Calculated properties

Ti₃IrCo₂ (P3̄m1), nickel dopant on a cobalt site (site 2 of 3), 1 of 12 replaced; PET-OMat-S (machine-learned potential); substitution energy E_sub 0.06 eV
ordered Ga₀.₇₅Al₀.₂₅P₀.₇₅As₀.₂₅ (Pmm2), neutral missing aluminum atom (next to 2 As and 2 P), vs. pure elements, 32 atoms/cell; SOGGA (remark: doubtful: it includes the strain energy of another functional's geometry); formation energy E_f 4.16 eV
Hf₂Ti₂CN₃ (P4/mmm), silicon dopant on a carbon site, 1 of 4 replaced; DFT (r2SCAN); average DOS within approximately ±0.4 eV of the Fermi level 0.372 states/eV per atom
TiCo₂Al₂ (R3m); EAM (force field) (remark: doubtful: it relaxed to a cell whose proportions differ from the given one's by over 8%); lowest Γ-point phonon frequency excluding acoustic modes (imaginary reported as negative) 67.28 1/cm
ordered Hf₀.₆Ti₀.₄Se₂ (P3̄m1), chlorine dopant on a selenium site (site 3 of 5), 1 of 30 replaced; r2SCAN+D3(BJ); calculated energy separation between the highest filled and lowest empty states 0.000 eV
SrIrRhO₆ (P312); r2SCAN+rVV10; average DOS within approximately ±0.4 eV of the Fermi level 0.507 states/eV per atom; spin polarization around the Fermi energy 28.40 %; highest spin magnetic moment among all atomic sites 0.841 Bohr magnetons
KAgO₂ (Pmmm), neutral missing silver atom, vs. pure elements, 32 atoms/cell; DFT (PBEsol); formation energy E_f 4.04 eV
Cs₂GeF₂Br₂Cl₂ (Fmmm); DFT (r2SCAN); effective mass of electrons 0.69 m_0
Sr₂Pd₄AuGa₃ (P4̄m2), zinc dopant on a gallium site (5-fold site), Zn doping level: 16.7%; optB88-vdW; average DOS within approximately ±0.4 eV of the Fermi level 0.449 states/eV per atom
SrYCuS₃(0 1 0) surface (P2₁/m), t_film = 3.9 Å; DFT (PBEsol); E_vac − E_CBM 2.88 eV
NiCuAl3 (P3m1), neutral Cu-on-Ni antisite, 30-atom cell; vdW-DF-C09; average DOS within approximately ±0.4 eV of the Fermi level 0.210 states/eV per atom
AgIn₄ (I4/mmm); DFT-LDA; calculated bandgap 0.00 eV
ScAlO3 perovskite (Pnma), Ru substituting for Al, 1 in 8; hybrid DFT (HSE06); calculated largest energy gap near the Fermi level 2.229 eV; calculated energy separation between the highest filled and lowest empty states 2.229 eV; net μ_spin per cell 1 Bohr magnetons; highest spin magnetic moment among all atomic sites 0.702 Bohr magnetons
BiSb₅Se₆Te₃ (Cm), sheet, thickness 1 layer; HSE06+D3(BJ); E_vac − E_CBM 4.57 eV
Pt₃Pd₂Cu(101̄0) surface (P3̄m1), t_film = 9.4 Å; SCAN+rVV10 (remark: doubtful: it includes the strain energy of another functional's geometry); surface energy γ 2.23 J/m²
Ta3Cr5N4 (P4mm), neutral N vacancy (site 1 of 4), 48-atom cell, from the pure elements; DFT (PBEsol) (remark: doubtful); formation energy E_f 2.66 eV